Simulation summary

Formula; System; Functional; Remark; Lower bound on log10 of the ratio of uptake rates, Ru(0001) to SiOCH, at 250 °C; Lower bound on log10 of the ratio of uptake rates, Ru(0001) to SiOCH, at 350 °C; Upper limit of the log10 uptake-rate ratio Ru(0001)/SiOCH at 250 °C; Upper limit of the log10 uptake-rate ratio Ru(0001)/SiOCH at 350 °C
bare Ru(0001) versus methylated amorphous SiO2 (SiOCH model) with 2.8 Si-CH3 per nm² and 1.4 OH per nm²; "initial uptake of tricarbonyl(trimethylenemethane)ruthenium after the inhibitor trimethoxy(propyl)silane (100 Pa; a full layer wherever it stays), at 10 Pa precursor"; transition-state theory on optB88-vdW//r2SCAN+rVV10 (no better than guessing on published processes); "r2SCAN+rVV10 missed its lab check on sticking probabilities; first steps on ideal surfaces, not a film's selectivity; one patch of a glass that a learned potential made; the limits are for a further step that takes 1 s or no time; the slab may have a lower form; this approach missed its lab check on selectivity; uptake on Ru(0001) may be too high; uptake on SiOCH may be too low"; 0.1; 0.0; 1.7; 3.5